DFT results

With DFT (PBE), we obtain for rocksalt yttrium nitride a G_Hill of 119.7 GPa, a Young's modulus (Voigt–Reuss–Hill average) of 286.8 GPa, a single-crystal elastic constant C11 of 311.0 GPa, a single-crystal elastic constant C12 of 82.16 GPa and a single-crystal elastic constant C44 of 123.3 GPa.

With DFT (PBEsol), we obtain for AlB2 (P6/mmm) (on the lattice of MgB2) a lowest optical-branch frequency at the BZ center (negative for an imaginary mode) of 200.9 1/cm.